First-principles data

- rock-salt ScBi: r2SCAN magnetic moment 0.00 μB per atom
- rhombohedral TiV7 (space group R-3m): r2SCAN magnetic moment 0.00 μB per atom
- V15CuC8 (space group Cm): r2SCAN magnetic moment 0.00 μB per atom
- tetragonal BaSrMgWO6 (space group P4/nmm): HSE06 magnetic moment 0.00 μB per atom
- monoclinic Mn4Fe8Ge3Si (space group C2/m): r2SCAN (remark: the magnetic order is undecided) magnetic moment 0.00 μB per atom
- rhombohedral Li2Cu3Zn (space group R-3m): r2SCAN magnetic moment 0.00 μB per atom
- HfMnSb2 (space group P-3m1): r2SCAN magnetic moment 1.07 μB per atom
- CuInSiTe4 (space group I-4): HSE06 magnetic moment 0.00 μB per atom
- tetragonal YTaGe (space group P4/nmm): LDA magnetic moment 0.11 μB per atom
- rhombohedral CaNi4O8 (space group R-3m): r2SCAN+U (remark: the magnetic order is undecided) magnetic moment 0.00 μB per atom
- ScMg3Zn4 (space group P4/mmm): r2SCAN magnetic moment 0.00 μB per atom
- orthorhombic TbSnGe (space group Cmcm): r2SCAN+rVV10 (remark: 4f moments left out) magnetic moment 0.00 μB per atom
- monoclinic Cu2MgIn2S5 (space group Cm): r2SCAN+rVV10 magnetic moment 0.00 μB per atom
- monoclinic Y3Rh7As4 (space group C2/m): r2SCAN magnetic moment 0.00 μB per atom
- TlBi4Cu3W8O32 (space group P-1): HSE06 magnetic moment 0.00 μB per atom
- LiPa3O8 (space group Pm-3m): r2SCAN magnetic moment 0.00 μB per atom
- VCo2Ga4 (space group R-3m): r2SCAN magnetic moment 0.00 μB per atom
- orthorhombic Ca5Rh (space group Pnma): r2SCAN magnetic moment 0.00 μB per atom
- monoclinic Mg7In5 (space group C2/m): r2SCAN magnetic moment 0.00 μB per atom
- triclinic Rb3CrNb4(PO4)8 (space group P1): HSE06 (remark: the magnetic order is undecided) magnetic moment 0.10 μB per atom
- Li2Pb2S3 (space group R-3m): HSE06+D3 magnetic moment 0.00 μB per atom
- monoclinic Ca7AuV8O16 (space group C2/m): HSE06 magnetic moment 0.00 μB per atom
- rhombohedral CsAuZn2 (space group R3m): rev-vdW-DF2 magnetic moment 0.00 μB per atom
- monoclinic Na15Pt8InH16F64 (space group C2): r2SCAN magnetic moment 0.00 μB per atom